## TbCo2Sn2 in P4/nmm
PBE results
cell volume per atom: 19.3 Å3/atom

## CuAu-I-type GaSb0.5As0.5
PBE results
cell volume per atom: 26.8 Å3/atom

## Sr4PtO6 in R-3c, +2% uniaxial strain along [1-100]
PBEsol results
average transverse strain: -0.545 %

## Ge1 S1 Se3 Sn1 in P3m1, (0001)-plane biaxial strain: -0.8%
HSE06@PBE results
calculated band gap E_g: 0.60 eV

## B1 P2 Sc1 in P-3m1
PBEsol results
ΔE_f: -0.48 eV per atom

## hcp Al
LDA (VWN) results
density of states within about 0.2 eV of the Fermi energy: 0.418 states/eV per atom
Fermi-surface average of v_F: 14.74 10⁵ m/s

## Hf1 O4 Sn1 in Cmmm, (001)-plane biaxial strain: +1.6%
PBE results
strain energy per atom: 6.124 meV atom⁻¹
average in-plane stress (tensile positive): 4.900 GPa

## bcc Fe in Im-3m
r2SCAN results
second-order elastic constant C12: 155.7 GPa
second-order elastic constant C44: 98.07 GPa
maximum spin magnetic moment on a single atom: 2.694 μB
observed: C12 140 GPa (α, 298 K), C44 116 GPa (bcc, 250 K), ordered moment 2.175 μB (α, for Fe, 300 K, spin moment)

## As1 F1 H4 in P6_3mc
PBE results
calculated direct band gap: 4.909 eV

## Mn6Ti2C5 in R-3m
PBE results
ΔE_f: -0.10 eV per atom

## N4 Nb1 Zr3 in Pm-3m
PBE results
VRH Poisson's ratio: 0.263
longitudinal acoustic velocity (polycrystalline average): 7.858 km s⁻¹
transverse wave speed c_T in a polycrystalline solid: 4.458 km s⁻¹
θ_D^el: 648.4 K

## Cu in Fm-3m
LDA results
density of states within about 0.2 eV of the Fermi energy: 0.297 states/eV per atom
Fermi-surface average of v_F: 10.98 10⁵ m/s

## Ge1 Te2 Zn1 in R-3m
LDA results
density of states within about 0.2 eV of the Fermi energy: 0.307 states/eV per atom
Fermi-surface average of v_F: 8.043 10⁵ m/s
G_H: 29.32 GPa
Hill-averaged Young's modulus: 76.11 GPa
second-order elastic constant C11: 99.68 GPa
second-order elastic constant C12: 41.83 GPa

## Cu1 In1 O2 in P6_3/mmc, fixed CuGaO2 cell
HSE06 results
calculated direct band gap: 3.462 eV

## Al1 Fe1 La2 O6 in Fm-3m
MACE-MPA-0 (machine-learned potential) results
lowest optical phonon frequency at Γ (imaginary shown as negative): -189.5 1/cm

## 1T-SnSe2 in P-3m1, -3% biaxial strain in the (0001) plane
PBE+D3(BJ) results
lowest optical phonon frequency at Γ (imaginary shown as negative): 120.7 1/cm